Simulation summary

[PET-OMat-S (machine-learned potential)] KBaI₂Br (P4/mmm, #123), at 1.5 gigapascals: enthalpy relative to the Pmmm phase = 43.63 meV per atom